Relaxed structures from a DFT study of interstitial H near the interface of Si2N2O on Si(001)

They can include metastable forms and reference structures, such as a clean host or a free molecule. Learned potentials proposed many of the starting structures, and made any amorphous part.

A periodic cell (H9N50O25Si161, charge -1), relaxed in r2SCAN:
245
Lattice="11.5491 0 0 0 11.5491 0 -0.0578 0.2343 28.0609" pbc="T T T"
O 7.341 7.461 0.099
N 11.324 0.219 0.181
N 3.569 3.102 0.367
H 3.39 5.462 0.426
Si 9.529 3.924 0.732
Si 6.547 11.463 0.676
Si 1.387 0.359 0.91
Si 5.132 3.613 0.894
Si 2.391 4.369 0.892
Si 5.872 7.598 0.863
Si 1.336 7.782 0.913
Si 9.706 0.104 0.994
Si 10.454 7.819 1.002
Si 1.875 9.823 2.036
Si 5.846 1.774 2.12
Si 9.587 5.884 2.094
Si 5.953 9.617 2.095
Si 1.721 2.261 2.246
Si 5.528 5.662 2.16
Si 9.562 2.071 2.256
Si 9.746 9.682 2.266
Si 1.796 5.998 2.405
Si 3.781 1.926 3.434
Si 7.591 5.812 3.436
Si 3.881 9.754 3.369
Si 7.654 1.988 3.588
Si 11.4 5.799 3.647
Si 7.773 9.618 3.573
Si 0.086 9.75 3.626
Si 11.457 2.053 3.669
Si 3.76 5.924 3.661
Si 3.823 3.879 4.845
Si 3.824 0.065 4.852
Si 7.663 3.939 4.891
Si 7.668 7.7 4.911
Si 11.502 7.782 4.944
Si 3.855 7.884 4.896
Si 7.702 11.584 4.911
Si 11.521 0.103 4.984
Si 11.466 3.926 5.033
Si 5.747 0.069 6.237
Si 5.729 3.939 6.235
Si 1.928 0.074 6.277
Si 9.59 0.052 6.321
Si 1.922 3.894 6.254
Si 9.538 3.926 6.329
Si 1.916 7.785 6.265
Si 5.752 7.804 6.291
Si 9.58 7.762 6.313
Si 1.917 1.997 7.638
Si 5.753 2.013 7.598
Si 1.936 5.823 7.6
Si 5.731 5.841 7.627
Si 1.897 9.702 7.642
Si 5.756 9.731 7.65
Si 9.571 1.993 7.663
Si 9.584 5.835 7.681
Si 9.568 9.69 7.687
Si 3.84 2.024 8.984
Si 7.647 2.005 9.008
Si 11.526 1.999 8.986
Si 0.009 5.799 8.973
Si 3.819 5.817 9.005
Si 7.646 5.831 9.019
Si 3.826 9.718 9.01
Si 11.528 9.692 9.011
Si 7.647 9.73 9.05
Si 0.005 7.721 10.312
Si 3.825 7.755 10.322
Si 7.643 7.766 10.348
Si -0.02 0.093 10.356
Si 3.833 0.128 10.359
Si 7.651 0.122 10.407
Si -0.007 3.897 10.389
Si 3.815 3.904 10.409
Si 7.658 3.901 10.407
Si 9.613 7.728 11.627
Si 9.611 0.105 11.72
Si 1.91 0.163 11.717
Si 5.72 7.724 11.7
Si 1.917 7.758 11.686
Si 5.721 0.128 11.772
Si 1.892 3.897 11.808
Si 5.731 3.88 11.787
Si 9.61 3.892 11.756
Si 1.905 9.741 12.948
Si 9.625 9.653 12.94
Si 5.694 9.673 12.982
Si 5.747 5.814 13.11
Si 1.921 5.871 13.108
Si 9.575 5.859 13.051
Si 9.656 1.98 13.173
Si 1.888 1.996 13.256
Si 5.718 2.01 13.253
Si 7.668 9.539 14.2
Si 3.772 9.695 14.335
Si 0 9.822 14.274
Si 11.492 5.99 14.383
Si 7.734 1.936 14.524
Si 3.851 5.8 14.505
Si 7.678 5.774 14.464
Si 3.787 1.985 14.706
Si 11.516 2.037 14.687
Si 7.66 11.364 15.589
Si 7.601 7.746 15.729
Si 3.777 7.801 15.717
Si -0.02 7.995 15.664
Si 0.002 4.189 15.844
Si 7.822 3.886 15.9
Si 3.797 11.439 15.906
Si 11.44 11.489 15.937
Si 3.807 4.002 16.083
Si 9.559 8.216 16.906
Si 5.847 10.689 16.891
Si 1.855 7.863 17.081
Si 5.651 8.173 17.059
Si 5.897 3.669 17.221
Si 9.367 11.114 17.162
Si 9.74 4.416 17.318
Si 1.8 4.642 17.323
Si 1.828 11.101 17.255
O 9.289 1.005 17.995
N 1.688 6.3 18.027
N 1.908 9.442 17.98
N 9.102 9.586 18.05
N 6.088 2.191 18.255
H 10.081 3.345 18.279
O 5.32 7.263 18.429
O 1.493 3.5 18.482
Si 9.772 6.577 18.463
N 1.931 0.656 18.599
N 6.31 4.692 18.619
Si 6.157 0.492 18.721
N 8.262 7.149 19.091
Si 1.729 2.201 19.414
Si 5.503 5.974 19.423
Si 8.853 1.454 19.48
Si 6.647 3.261 19.498
Si 8.3 8.845 19.478
N 11.023 7.039 19.644
N 4.858 11.206 19.596
Si 3.317 0.338 19.706
Si 1.119 6.548 19.686
Si 1.659 9.449 19.686
N 7.502 0.472 19.867
H 7.917 6.67 19.918
O 6.814 9.379 19.925
N 3.376 2.048 19.954
N 8.245 3.013 19.959
N 4.111 5.132 19.997
O 0.079 9.65 20.022
N 2.108 7.904 20.339
O 10.128 1.163 20.436
N 2.523 10.626 20.604
Si 4.123 3.405 20.661
Si 10.846 8.398 20.719
Si 5.51 10.004 20.746
O 5.716 3.114 20.836
N 1.345 5.301 20.78
O 6.273 6.47 20.829
N 0.81 2.479 20.926
N 9.227 8.788 20.942
Si 3.002 5.463 21.249
N 4.727 8.581 21.432
Si 7.494 0.332 21.587
Si 10.848 2.062 21.586
Si 8.433 3.261 21.678
O 10.045 3.491 21.774
Si 1.348 3.884 21.787
Si 3.075 8.12 21.813
N 3.065 3.867 21.875
N 6.025 11.132 21.976
H 7.694 4.436 22.117
Si 5.908 7.442 22.112
O -0.025 8.191 22.182
Si 2.418 10.773 22.281
N 8.711 10.974 22.338
N 8.037 1.766 22.481
N 3.056 6.572 22.522
Si 8.684 9.291 22.487
N 7.167 8.472 22.746
O 3.613 11.714 22.734
O 1.069 11.428 22.826
N 2.582 9.251 22.983
Si 5.138 0.321 23.217
N 10.747 1.421 23.206
Si 9.137 0.714 23.411
N 5.154 2.034 23.364
H 6.029 2.537 23.425
N 0.802 4.239 23.416
N 5.383 6.373 23.465
H 6.795 8.792 23.642
Si 11.096 8.068 23.745
Si 0.807 1.083 23.888
O 7.952 6.057 23.86
N 10.528 6.492 23.928
N 9.733 9.123 23.916
N 2.18 2.13 23.951
Si 3.775 5.966 24.007
Si 3.852 2.589 24.294
Si 11.316 5.088 24.392
N 3.487 4.307 24.45
Si 6.533 5.959 24.611
Si 2.188 9.354 24.644
Si 1.873 3.686 24.701
Si 9.212 5.934 24.825
N 0.876 8.204 24.835
N 5.452 11.345 24.8
H 1.764 10.69 24.93
N 8.535 11.572 24.91
N 9.882 4.347 25.018
H 5.301 10.392 25.102
O 6.572 4.459 25.221
Si 9.208 10.034 25.288
O 0.551 0.69 25.439
N 3.215 6.796 25.414
O 3.447 9.304 25.733
N 0.735 5.48 25.803
O 6.438 7.107 25.768
N 4.112 2.014 25.935
Si 1.516 6.974 25.868
Si 5.433 0.96 26.062
N 6.873 1.956 26.144
O 8.069 9.188 26.101
O 8.92 6.685 26.237
N 9.81 1.742 26.335
O 10.413 10.479 26.292
Si 8.271 0.988 26.38
N 1.631 3.18 26.352
Si 9.801 3.438 26.464
Si 10.986 0.467 26.559
Si 6.905 3.624 26.603
Si 7.698 7.701 26.607
Si 3.531 7.958 26.665
Si 2.932 2.318 27.142
Si 0.852 4.426 27.249
N 8.402 3.886 27.369
N 1.95 7.706 27.378
O 5.463 11.646 27.451
O 5.813 4.255 27.574
O 2.382 0.878 27.723
N 10.831 4.017 27.707
O 4.713 8.066 27.724
H 9.966 8.202 27.659
N 8.15 0.281 28.005

A periodic cell (H9N50O25Si161, net moment 1 μB), relaxed in r2SCAN:
245
Lattice="11.5491 0 0 0 11.5491 0 -0.0578 0.2343 28.0609" pbc="T T T"
O 7.333 7.545 0.081
N 11.267 0.16 0.173
N 2.649 2.723 0.633
Si 2.469 4.478 0.615
Si 6.525 11.506 0.707
Si 1.353 0.01 0.806
Si 9.459 3.948 0.751
Si 1.34 7.652 0.916
Si 5.889 7.69 0.87
Si 9.659 0.081 0.989
Si 10.472 7.795 1.002
Si 5.445 3.809 1.298
Si 2.094 1.835 2.073
Si 9.648 5.882 2.122
Si 1.906 9.63 2.05
Si 5.97 9.67 2.131
Si 5.972 1.776 2.226
Si 9.622 2.071 2.224
Si 5.777 5.854 2.311
Si 9.762 9.665 2.265
Si 1.948 5.873 2.362
Si 0.114 2.111 3.444
Si 3.915 9.723 3.395
Si 3.963 1.859 3.518
Si 11.518 5.76 3.601
Si 7.764 5.893 3.57
Si 7.812 9.619 3.597
Si 0.117 9.727 3.615
Si 7.794 1.983 3.66
Si 3.881 5.899 3.671
Si 0.107 0.158 4.873
Si 3.914 3.857 4.858
Si 7.752 3.948 4.93
Si 0.039 7.755 4.924
Si 3.907 7.859 4.922
Si 3.902 11.551 4.916
Si 7.795 11.574 4.948
Si 0.034 3.886 4.968
Si 7.762 7.753 5.005
Si 1.999 3.882 6.249
Si 1.985 0.07 6.282
Si 9.728 0.073 6.278
Si 5.809 3.923 6.259
Si 9.656 3.903 6.306
Si 1.973 7.777 6.281
Si 5.809 7.794 6.322
Si 9.694 7.764 6.34
Si 5.837 11.589 6.273
Si 1.978 1.992 7.642
Si 5.813 1.995 7.615
Si 1.99 5.81 7.604
Si 5.787 5.826 7.645
Si 9.652 1.985 7.657
Si 9.67 5.815 7.673
Si 1.949 9.7 7.653
Si 5.82 9.714 7.682
Si 9.693 9.713 7.674
Si 0.039 1.995 8.997
Si 3.894 2.015 8.994
Si 7.718 1.994 9.002
Si 0.071 5.789 8.988
Si 3.868 5.807 9.013
Si 7.719 5.813 9.009
Si 0.054 9.694 9.044
Si 3.878 9.718 9.023
Si 7.743 9.727 9.031
Si 0.054 7.713 10.325
Si 3.863 7.749 10.326
Si 7.711 7.758 10.33
Si 0.033 0.097 10.376
Si 3.873 0.124 10.373
Si 7.708 0.112 10.402
Si 0.039 3.89 10.403
Si 3.855 3.897 10.418
Si 7.709 3.889 10.406
Si 9.657 7.718 11.635
Si 9.653 0.101 11.73
Si 1.952 0.164 11.737
Si 5.773 7.72 11.681
Si 1.959 7.753 11.698
Si 5.769 0.122 11.767
Si 1.931 3.892 11.822
Si 5.775 3.873 11.785
Si 9.65 3.884 11.764
Si 9.649 9.647 12.945
Si 1.927 9.736 12.959
Si 5.723 9.665 12.972
Si 5.781 5.813 13.102
Si 1.947 5.867 13.118
Si 9.601 5.851 13.058
Si 9.681 1.975 13.183
Si 1.915 1.994 13.272
Si 5.749 2.005 13.253
Si 7.686 9.529 14.199
Si 3.799 9.69 14.332
Si 0.015 9.822 14.283
Si 11.513 5.989 14.391
Si 7.754 1.931 14.531
Si 3.879 5.801 14.499
Si 7.7 5.765 14.471
Si -0.014 2.037 14.699
Si 3.813 1.981 14.709
Si 7.66 11.354 15.585
Si 7.599 7.739 15.731
Si 3.783 7.798 15.716
Si -0.023 7.995 15.672
Si 7.823 3.878 15.914
Si 0 4.189 15.853
Si 3.806 11.433 15.905
Si 11.437 11.489 15.947
Si 3.811 4.007 16.075
Si 9.547 8.218 16.913
Si 5.848 10.677 16.893
Si 1.854 7.864 17.079
Si 5.648 8.163 17.066
Si 5.882 3.665 17.223
Si 9.351 11.111 17.167
Si 9.735 4.413 17.333
Si 1.798 4.645 17.32
Si 1.827 11.094 17.25
O 9.237 1 17.996
N 1.679 6.306 18.024
N 1.906 9.44 17.983
N 9.08 9.587 18.057
N 6.043 2.183 18.258
H 10.082 3.345 18.296
O 5.304 7.259 18.437
O 1.501 3.495 18.473
Si 9.745 6.581 18.47
N 1.92 0.644 18.598
N 6.277 4.683 18.629
Si 6.121 0.483 18.722
N 8.234 7.155 19.099
Si 1.708 2.191 19.401
Si 5.474 5.967 19.43
Si 8.802 1.446 19.481
Si 6.598 3.248 19.505
Si 8.27 8.852 19.485
N 10.997 7.055 19.643
N 4.83 11.194 19.602
Si 3.294 0.332 19.717
Si 1.091 6.56 19.672
Si 1.641 9.453 19.686
N 7.449 0.473 19.882
H 7.884 6.673 19.922
N 3.345 2.037 19.972
N 8.201 3.008 19.951
N 4.08 5.127 20.006
O 6.788 9.381 19.963
O 0.06 9.661 20.02
N 2.08 7.908 20.343
O 10.076 1.149 20.433
N 2.502 10.622 20.62
Si 4.082 3.401 20.672
Si 10.822 8.414 20.719
N 1.304 5.302 20.752
O 6.24 6.459 20.841
Si 5.472 10.004 20.769
N 0.762 2.475 20.895
O 5.675 3.102 20.853
N 9.204 8.806 20.944
Si 2.956 5.461 21.239
N 4.696 8.573 21.45
Si 7.423 0.349 21.6
Si 10.801 2.064 21.56
Si 8.387 3.272 21.663
Si 1.29 3.886 21.742
O 10.001 3.494 21.753
Si 3.039 8.118 21.82
N 3.006 3.866 21.872
N 5.957 11.147 22.017
H 7.66 4.457 22.093
Si 5.871 7.427 22.124
O 11.494 8.206 22.188
Si 2.377 10.768 22.294
N 8.64 10.986 22.345
N 7.977 1.788 22.481
N 2.995 6.565 22.519
Si 8.638 9.301 22.479
N 7.143 8.441 22.763
O 1.007 11.399 22.82
O 3.552 11.72 22.776
N 2.558 9.247 23.001
N 10.691 1.427 23.181
Si 5.073 0.324 23.276
Si 9.078 0.738 23.395
N 0.702 4.228 23.359
N 5.085 2.038 23.468
H 5.951 2.558 23.491
N 5.319 6.354 23.478
Si 11.041 8.086 23.742
H 6.787 8.743 23.672
Si 0.73 1.063 23.862
N 2.106 2.108 23.948
O 7.843 5.972 23.915
N 10.433 6.512 23.899
N 9.688 9.152 23.911
Si 3.706 5.95 23.993
Si 11.225 5.095 24.331
Si 3.759 2.589 24.365
N 3.375 4.301 24.465
Si 1.757 3.672 24.639
Si 6.426 5.956 24.669
Si 2.156 9.362 24.657
Si 9.139 5.95 24.831
N 0.822 8.225 24.843
H 1.761 10.71 24.941
N 5.344 11.364 24.882
N 8.478 11.619 24.906
N 9.809 4.366 25.027
H 5.171 10.414 25.182
Si 9.138 10.068 25.264
O 0.43 0.659 25.401
O 6.363 4.509 25.39
N 3.172 6.801 25.394
N 0.667 5.498 25.721
Si 1.473 6.975 25.832
O 6.364 7.155 25.778
O 3.4 9.297 25.775
N 3.949 2.037 26.049
Si 5.301 0.987 26.144
O 7.979 9.235 26.056
N 6.764 1.965 26.2
O 8.865 6.74 26.224
N 1.416 3.144 26.271
O 10.316 10.482 26.306
Si 8.184 1.007 26.384
N 9.726 1.77 26.391
Si 10.894 0.469 26.549
Si 9.7 3.471 26.478
Si 7.642 7.754 26.578
Si 6.756 3.616 26.715
Si 3.502 7.931 26.669
Si 2.579 2.148 27.107
Si 0.745 4.469 27.155
N 8.293 3.931 27.405
N 1.924 7.64 27.372
O 2.205 0.601 27.528
O 5.366 11.69 27.548
O 5.586 4.034 27.741
N 10.748 4.079 27.707
H 10.008 8.158 27.65
O 4.651 7.998 27.783
N 8.097 0.276 28.01
H 3.539 5.369 27.965

A periodic cell (H9N50O25Si161, charge +1), relaxed in r2SCAN:
245
Lattice="11.5491 0 0 0 11.5491 0 -0.0578 0.2343 28.0609" pbc="T T T"
O 7.313 7.46 0.089
N 11.341 0.214 0.184
Si 2.448 4.683 0.621
N 3.156 2.979 0.743
Si 6.553 11.415 0.68
Si 1.419 0.162 0.845
Si 9.475 3.967 0.753
Si 5.848 7.574 0.85
Si 1.316 7.741 0.894
Si 9.706 0.105 0.988
Si 10.445 7.821 0.994
Si 5.026 3.487 1.127
Si 9.591 5.905 2.105
Si 5.972 9.579 2.104
Si 1.914 9.721 2.051
Si 5.935 1.673 2.219
Si 2.19 1.967 2.156
Si 9.645 2.096 2.218
Si 5.561 5.642 2.191
Si 9.767 9.689 2.262
Si 1.886 5.984 2.413
Si 3.925 9.717 3.385
Si 0.127 2.188 3.461
Si 7.626 5.815 3.465
Si 4 1.83 3.623
Si 7.779 2.003 3.62
Si 11.446 5.8 3.608
Si 7.803 9.613 3.574
Si 0.118 9.757 3.61
Si 3.824 5.905 3.702
Si 0.117 0.188 4.863
Si 3.888 3.869 4.9
Si 7.72 3.946 4.913
Si 7.702 7.708 4.926
Si 0.014 7.786 4.926
Si 3.894 7.87 4.931
Si 7.774 11.581 4.911
Si 0.012 3.937 4.99
Si 3.897 11.503 4.957
Si 9.709 0.096 6.247
Si 1.97 0.071 6.298
Si 1.973 3.891 6.276
Si 5.798 3.932 6.271
Si 9.621 3.917 6.302
Si 1.952 7.782 6.28
Si 5.8 7.798 6.315
Si 9.638 7.752 6.296
Si 5.844 11.592 6.282
Si 5.801 2.001 7.62
Si 9.633 1.994 7.647
Si 1.979 5.824 7.616
Si 5.779 5.839 7.649
Si 9.658 9.714 7.632
Si 1.961 1.995 7.655
Si 9.649 5.827 7.666
Si 1.929 9.698 7.658
Si 5.817 9.715 7.683
Si 0.017 1.999 8.996
Si 3.882 2.023 8.999
Si 7.707 2.003 9.004
Si 0.052 5.798 8.984
Si 3.861 5.818 9.018
Si 7.709 5.824 9.013
Si 0.019 9.69 9.022
Si 3.868 9.724 9.018
Si 7.735 9.737 9.03
Si 0.037 7.721 10.32
Si 3.858 7.76 10.327
Si 7.706 7.769 10.331
Si 0.012 0.094 10.364
Si 3.865 0.129 10.37
Si 7.699 0.12 10.402
Si 0.027 3.897 10.399
Si 3.848 3.906 10.42
Si 7.702 3.899 10.406
Si 9.65 7.727 11.638
Si 9.644 0.108 11.73
Si 1.938 0.167 11.725
Si 5.768 7.732 11.683
Si 1.948 7.763 11.691
Si 5.761 0.131 11.766
Si 1.922 3.9 11.817
Si 5.769 3.883 11.785
Si 9.643 3.892 11.764
Si 9.647 9.655 12.946
Si 1.923 9.744 12.954
Si 5.721 9.676 12.974
Si 5.778 5.823 13.101
Si 1.943 5.876 13.112
Si 9.598 5.859 13.059
Si 9.679 1.983 13.181
Si 1.909 1.999 13.263
Si 5.745 2.013 13.251
Si 7.686 9.541 14.201
Si 3.795 9.7 14.329
Si 0.016 9.83 14.281
Si 11.512 5.998 14.389
Si 7.753 1.941 14.529
Si 3.876 5.81 14.497
Si 7.698 5.776 14.469
Si -0.015 2.045 14.695
Si 3.809 1.99 14.704
Si 7.667 11.367 15.588
Si 7.603 7.75 15.73
Si 3.784 7.809 15.714
Si -0.017 8.003 15.67
Si 0.006 4.197 15.849
Si 7.828 3.889 15.908
Si 3.809 11.443 15.902
Si 11.443 11.498 15.942
Si 3.815 4.014 16.074
Si 9.554 8.227 16.91
Si 5.853 10.69 16.89
Si 1.859 7.875 17.079
Si 5.653 8.177 17.061
Si 5.893 3.676 17.221
Si 1.833 11.106 17.248
Si 9.364 11.122 17.168
Si 9.741 4.422 17.326
Si 1.803 4.655 17.319
O 9.27 1.011 18
N 1.689 6.314 18.026
N 1.909 9.452 17.982
N 9.092 9.595 18.056
N 6.067 2.196 18.258
H 10.086 3.353 18.289
O 5.312 7.274 18.433
O 1.501 3.511 18.478
Si 9.756 6.588 18.464
N 1.931 0.66 18.594
N 6.292 4.697 18.626
Si 6.141 0.497 18.718
N 8.247 7.162 19.098
Si 1.72 2.205 19.401
Si 5.489 5.982 19.424
Si 8.828 1.459 19.482
Si 6.621 3.264 19.503
Si 8.281 8.859 19.481
N 11.008 7.061 19.64
N 4.844 11.212 19.597
Si 3.307 0.349 19.708
Si 1.103 6.567 19.674
Si 1.648 9.467 19.685
N 7.476 0.481 19.878
H 7.903 6.68 19.923
N 3.358 2.055 19.968
N 8.223 3.02 19.957
N 4.095 5.142 20.003
O 6.798 9.389 19.953
O 0.07 9.672 20.03
N 2.09 7.921 20.343
O 10.095 1.165 20.448
N 2.513 10.641 20.616
Si 4.102 3.418 20.664
Si 10.829 8.418 20.713
O 5.694 3.118 20.849
N 1.324 5.313 20.764
O 6.249 6.479 20.838
Si 5.486 10.019 20.755
N 0.786 2.484 20.909
N 9.212 8.812 20.945
Si 2.977 5.477 21.241
N 4.705 8.598 21.452
Si 7.455 0.354 21.594
Si 10.823 2.078 21.574
Si 8.408 3.28 21.668
O 10.021 3.508 21.772
Si 1.321 3.893 21.75
Si 3.047 8.14 21.814
N 3.038 3.881 21.881
N 5.985 11.157 21.998
H 7.674 4.46 22.101
Si 5.885 7.452 22.114
O 11.496 8.196 22.184
Si 2.392 10.793 22.287
N 8.667 10.993 22.354
N 8.002 1.793 22.488
N 3.014 6.587 22.519
Si 8.653 9.309 22.483
N 7.156 8.458 22.765
O 1.042 11.45 22.834
O 3.573 11.736 22.778
N 2.548 9.269 22.996
Si 5.101 0.339 23.243
N 10.716 1.446 23.205
Si 9.105 0.743 23.402
N 5.122 2.053 23.433
H 5.989 2.571 23.414
N 0.744 4.227 23.379
N 5.342 6.382 23.475
Si 11.044 8.073 23.732
H 6.79 8.769 23.666
Si 0.769 1.11 23.879
O 7.866 5.977 23.906
N 10.452 6.496 23.908
N 9.701 9.143 23.924
N 2.146 2.156 23.988
Si 3.735 5.984 23.984
Si 3.805 2.627 24.323
Si 11.235 5.075 24.322
N 3.429 4.338 24.475
Si 2.125 9.372 24.643
Si 1.813 3.731 24.69
Si 6.452 5.991 24.663
Si 9.152 5.944 24.832
N 0.82 8.203 24.832
N 5.391 11.368 24.843
H 1.662 10.69 24.948
N 8.523 11.611 24.922
N 9.822 4.358 25.034
H 5.213 10.418 25.141
Si 9.194 10.068 25.287
O 0.505 0.746 25.441
O 6.394 4.558 25.418
N 3.182 6.824 25.391
N 0.722 5.454 25.709
O 6.4 7.215 25.746
Si 1.484 6.97 25.816
O 3.365 9.338 25.77
N 4.066 2.071 26.008
Si 5.386 0.986 26.094
O 8.068 9.242 26.14
N 6.832 1.973 26.169
O 8.88 6.719 26.233
O 10.397 10.512 26.301
Si 8.233 1.003 26.386
N 9.764 1.779 26.413
N 1.569 3.186 26.376
Si 9.704 3.476 26.485
Si 10.953 0.501 26.56
Si 7.673 7.752 26.596
Si 3.488 7.969 26.649
Si 6.774 3.615 26.705
Si 2.798 2.254 27.123
Si 0.762 4.47 27.173
N 8.301 3.938 27.423
N 1.91 7.651 27.364
O 5.423 11.682 27.498
O 2.36 0.77 27.638
H 9.987 8.193 27.643
O 5.543 3.947 27.694
N 10.769 4.086 27.707
O 4.649 8.028 27.745
N 8.135 0.274 28.015
H 3.495 5.593 27.963

A periodic cell (H9N50O25Si161, charge +1), relaxed in r2SCAN:
245
Lattice="11.5491 0 0 0 11.5491 0 -0.0578 0.2343 28.0609" pbc="T T T"
O 7.355 7.478 0.102
N 11.328 0.228 0.172
N 3.509 3.368 0.334
Si 6.543 11.446 0.658
Si 9.486 3.918 0.751
Si 1.379 0.319 0.905
Si 5.891 7.636 0.86
Si 1.357 7.77 0.909
Si 9.701 0.089 0.986
Si 5.072 3.665 1.03
Si 10.474 7.811 0.99
Si 2.059 4.032 1.143
Si 1.895 9.801 2.046
Si 5.844 1.765 2.103
Si 9.621 5.881 2.09
Si 5.959 9.634 2.11
Si 5.599 5.719 2.195
Si 9.527 2.054 2.25
Si 9.757 9.671 2.257
Si 1.674 2.084 2.407
Si 1.916 5.987 2.368
Si 3.894 9.757 3.381
Si 3.81 1.93 3.481
Si 7.654 5.815 3.461
Si 7.638 1.989 3.604
Si 11.472 5.778 3.607
Si 7.788 9.617 3.574
Si 0.091 9.747 3.622
Si 11.364 2.047 3.742
Si 3.822 5.926 3.69
Si 3.838 0.049 4.881
Si 3.836 3.886 4.876
Si 7.671 3.938 4.906
Si 7.682 7.707 4.923
Si 11.534 7.768 4.924
Si 3.871 7.896 4.916
Si 7.7 11.577 4.917
Si 11.515 0.078 5.012
Si 11.475 3.948 5.053
Si 1.931 0.078 6.291
Si 5.76 0.063 6.261
Si 1.928 3.894 6.274
Si 5.744 3.938 6.257
Si 9.543 3.935 6.344
Si 9.606 7.749 6.304
Si 1.928 7.784 6.273
Si 5.768 7.802 6.307
Si 9.583 11.598 6.337
Si 5.763 2.01 7.615
Si 1.942 5.827 7.614
Si 5.736 5.843 7.644
Si 1.925 1.998 7.655
Si 9.582 1.995 7.671
Si 9.587 5.84 7.695
Si 1.905 9.702 7.652
Si 5.763 9.725 7.668
Si 9.579 9.678 7.687
Si -0.017 2.001 8.998
Si 3.849 2.023 8.998
Si 7.658 2.007 9.019
Si 0.013 5.8 8.984
Si 3.824 5.817 9.019
Si 7.651 5.834 9.033
Si -0.014 9.693 9.018
Si 3.831 9.716 9.023
Si 7.66 9.723 9.057
Si 0.008 7.723 10.321
Si 3.827 7.755 10.335
Si -0.014 0.093 10.364
Si 3.839 0.127 10.369
Si 7.662 0.119 10.411
Si -0.002 3.899 10.4
Si 3.82 3.905 10.421
Si 7.663 3.902 10.417
Si 7.646 7.765 10.361
Si 9.617 7.729 11.636
Si 9.617 0.106 11.729
Si 1.915 0.164 11.725
Si 5.722 7.725 11.712
Si 1.919 7.759 11.696
Si 5.73 0.128 11.776
Si 1.896 3.898 11.818
Si 5.736 3.881 11.796
Si 9.615 3.893 11.765
Si 9.628 9.655 12.948
Si 1.908 9.742 12.955
Si 5.698 9.676 12.989
Si 5.75 5.815 13.119
Si 1.924 5.872 13.117
Si 9.577 5.86 13.059
Si 9.659 1.981 13.18
Si 1.892 1.996 13.263
Si 5.723 2.01 13.258
Si 7.671 9.541 14.206
Si 3.775 9.698 14.34
Si 0.003 9.825 14.28
Si 11.495 5.991 14.39
Si 7.737 1.938 14.53
Si 3.853 5.801 14.511
Si 7.681 5.775 14.472
Si -0.03 2.039 14.692
Si 3.791 1.986 14.71
Si 7.664 11.366 15.594
Si 7.601 7.748 15.734
Si 3.779 7.804 15.72
Si -0.018 7.996 15.667
Si 0.002 4.188 15.849
Si 7.823 3.887 15.907
Si 3.799 11.443 15.91
Si 11.44 11.493 15.941
Si 3.807 4.003 16.088
Si 9.56 8.219 16.908
Si 5.849 10.691 16.892
Si 1.857 7.867 17.081
Si 5.652 8.177 17.062
Si 5.897 3.672 17.226
Si 9.369 11.118 17.168
Si 9.74 4.414 17.323
Si 1.799 4.644 17.325
Si 1.828 11.108 17.254
O 9.293 1.009 18.002
N 1.692 6.303 18.031
N 1.906 9.448 17.98
N 9.105 9.588 18.055
N 6.085 2.196 18.265
H 10.082 3.347 18.288
O 5.317 7.271 18.436
O 1.488 3.513 18.498
Si 9.77 6.576 18.46
N 1.934 0.667 18.6
N 6.304 4.694 18.629
Si 6.158 0.497 18.719
N 8.261 7.149 19.092
Si 1.727 2.209 19.416
Si 5.502 5.98 19.423
Si 8.853 1.462 19.482
Si 6.64 3.265 19.508
Si 8.3 8.845 19.475
N 11.022 7.039 19.645
N 4.858 11.218 19.604
Si 3.316 0.349 19.706
Si 1.117 6.552 19.681
Si 1.654 9.455 19.681
N 7.502 0.478 19.873
H 7.921 6.668 19.919
O 6.816 9.384 19.932
N 3.37 2.058 19.97
N 8.242 3.019 19.97
N 4.109 5.141 20.01
O 0.077 9.654 20.033
N 2.106 7.91 20.342
O 10.123 1.172 20.45
N 2.517 10.632 20.602
Si 4.118 3.417 20.667
Si 10.846 8.395 20.717
Si 5.51 10.013 20.738
N 1.341 5.312 20.791
O 6.271 6.477 20.834
N 0.811 2.487 20.945
O 5.71 3.12 20.852
N 9.227 8.78 20.945
Si 2.998 5.476 21.253
N 4.723 8.596 21.436
Si 7.495 0.335 21.586
Si 10.846 2.073 21.591
Si 8.432 3.267 21.682
O 10.044 3.5 21.796
Si 1.344 3.9 21.787
Si 3.069 8.135 21.807
N 3.064 3.882 21.897
N 6.027 11.133 21.987
H 7.688 4.436 22.13
Si 5.907 7.463 22.097
O -0.021 8.184 22.184
Si 2.413 10.784 22.271
N 8.713 10.976 22.339
N 8.034 1.771 22.491
N 3.042 6.588 22.53
Si 8.685 9.292 22.479
O 3.603 0.191 22.713
N 7.163 8.483 22.751
O 1.069 11.427 22.848
N 2.585 9.268 22.988
Si 5.125 0.32 23.206
N 10.748 1.428 23.219
Si 9.136 0.717 23.402
N 5.172 2.03 23.398
H 6.041 2.543 23.36
N 0.807 4.251 23.447
N 5.374 6.395 23.462
H 6.745 8.886 23.591
Si 11.102 8.066 23.741
Si 0.804 1.087 23.891
O 7.949 6.052 23.866
N 10.533 6.489 23.94
N 9.738 9.118 23.915
N 2.2 2.123 23.979
Si 3.768 5.983 23.991
Si 3.867 2.605 24.291
Si 11.31 5.088 24.426
N 3.503 4.319 24.483
Si 6.525 5.984 24.592
Si 2.18 9.364 24.639
Si 1.884 3.678 24.688
Si 9.212 5.947 24.827
N 0.881 8.203 24.844
N 5.377 11.343 24.807
N 8.522 11.561 24.903
N 9.857 4.35 25.032
H 1.75 10.69 24.964
H 5.164 10.401 25.111
O 6.514 4.465 25.21
Si 9.209 10.028 25.276
N 3.216 6.774 25.431
O 0.556 0.728 25.459
O 3.447 9.301 25.733
O 6.433 7.082 25.795
N 0.671 5.519 25.877
Si 1.509 6.976 25.88
N 4.132 2.093 25.984
Si 5.398 0.953 26.058
N 6.858 1.932 26.131
O 8.071 9.188 26.101
O 8.917 6.684 26.246
N 9.776 1.743 26.348
O 10.408 10.491 26.287
Si 8.258 0.953 26.366
N 1.616 3.227 26.355
Si 10.972 0.478 26.55
Si 9.741 3.436 26.462
Si 6.92 3.583 26.521
Si 7.701 7.705 26.605
Si 3.54 7.957 26.654
H 4.879 4.41 26.91
Si 2.92 2.409 27.148
Si 0.777 4.416 27.267
N 8.321 3.895 27.388
N 1.982 7.674 27.395
O 5.445 11.642 27.448
O 5.666 4.229 27.467
H 10.013 8.187 27.639
N 10.758 3.999 27.706
O 4.713 8.024 27.729
O 2.417 0.996 27.804
N 8.136 0.266 27.999
